Calculated properties

PBE gives Sc4Fe2InAl in Pmmm a volume of 18.1 Å³ per atom.